Calculated properties

## Fe1 Nb1 Sn1 [P6̄2m]
DFT-r2SCAN results
remark: the magnetic order is undecided
largest atomic moment: 2.51 μB
magnetisation: 0.10 T
size of the spin polarisation at Fermi level: 34 %
lead of parallel spins over the best other order: -111 meV per magnetic atom

## Co2 Ge1 Li1 [Fm3̄m]
DFT-r2SCAN results
computed band gap: 0.00 eV

## Ga1 La3 O6 [Ia3̄], NM calculation
r2SCAN+rVV10 results
formation energy: -3.11 eV/atom

## Mg3 N4 W1 [Pmn2₁]
DFT-HSE06 results
computed band gap: 4.85 eV

## (NH4)2CsAgZn4F12 [Pm]
DFT-r2SCAN results
hole self-trapping energy: 1.98 eV
depth of the self-trapped hole's level: 4.17 eV

## Al3 Ba2 O18 Sb3 Sr4 [P3̄m1]
DFT-r2SCAN results
volume: 12.5 Å³/atom

## Al4 Be2 O11 Sc2 [C2/c]
DFT-r2SCAN results
volume: 9.4 Å³/atom

## Ag1 O3 Re1 [Pn3̄]
DFT-r2SCAN results
volume: 13.1 Å³/atom

## (101) Mn1 O4 Ti2 surface [Pnnm]
DFT-r2SCAN results
surface energy: 1.36 J/m2

## CuS [Pbca]
r2SCAN+rVV10 results
shear modulus: 29 GPa
Young's modulus: 80 GPa

## La2UO6 [C2/m]
DFT-r2SCAN results
shear modulus: 61 GPa
Young's modulus: 160 GPa

## F12 Ni1 V2 [P2₁]
r2SCAN+U+rVV10 results
barrier to sliding: 1.03 meV/Å²

## CuI [P-3m1]
DFT-r2SCAN results
electronic permittivity by r2SCAN: 5.27
expt.: CuI (F-43m): electronic permittivity 5.5 (optical dielectric constant)

## (101̄0) Hf1 Li2 Nb6 O11 surface [P3̄m1]
DFT-r2SCAN results
adsorption energy of whole CH4 in r2SCAN: -0.38 eV

## Mg₁₂C₁₅H₁₆I₈Br₁₆ [P1]
DFT-r2SCAN results
formation energy: -0.88 eV/atom

## Ba8 O6 Sn1 [Cmcm]
DFT-r2SCAN results
magnetic moment: 0.00 μB/atom

## Ba1 Gd4 O13 Si3 [P6₃], site: Gd2
PBEsol, at the excited state's structure results
depth of Ce³⁺'s 5d level below the conduction band: 0.57 eV

## MnP-type WP [Pnma]
DFT (LDA) results
formation energy: -0.49 eV/atom

## Cd1 Cl1 H1 O1 [P6₃mc], gap: G0W0, wavelength: 589, thickness: 500
r2SCAN+rVV10 with independent particles and G0W0's gap, at 589 nm results
refractive index at 589 nm, if that lies below the direct gap: 1.80
birefringence at 589 nm, if that lies below the direct gap: 0.014

## Ca2 Pt1 Si3 [P6/mmm]
DFT-r2SCAN results
volume: 20.6 Å³/atom

## K2 O3 Zr1 [Pnma]
G0W0 with spin-orbit coupling results
computed band gap: 6.09 eV

## Mg11 Ni24 O36 Sn1 [Cmmm]
r2SCAN+U results
shear modulus: 109 GPa
Young's modulus: 275 GPa

## BiO2 [P2/c]
DFT-HSE06 results
computed band gap: 1.17 eV
expt.: BiO2 (monoclinic, C2/c): optical gap 2.0 eV (powder, UV-Vis diffuse reflectance)

## ordered BaHf₀.₅Ti₀.₅O₃ [Fm3̄m]
DFT-r2SCAN results
shear modulus: 112 GPa
Young's modulus: 277 GPa

## (100) ordered Ni₂Ge₀.₅Si₀.₅ surface [P2₁/m], NM calculation
DFT-r2SCAN results
work function: 4.80 eV

## (101̄0) Na1 Rb2 surface [P6₃/mmc]
r2SCAN+rVV10 results
surface energy: 0.07 J/m2

## Cd4 O14 Sb1 Ta3 [R3̄m]
DFT-HSE06 results
magnetic moment: 0.00 μB/atom

## Hf1 N1 Sc2 [P3m1]
DFT-r2SCAN results
energy above competing phases: 22 meV/atom
states at Fermi level: 0.43 per eV per atom

## PrNiBi2 [P4/nmm]
DFT-r2SCAN results
volume: 25.7 Å³/atom

## CaY2Te4 [R-3m]
DD-RSH-CAM with spin-orbit coupling results
computed band gap: 1.70 eV

## Li2Ca13Ge18N32 [C2]
DFT-r2SCAN results
magnetic moment: 0.00 μB/atom

## Sb(SeO3)F3 [P-1], (001) surface
r2SCAN+rVV10 results
surface energy: 0.11 J/m2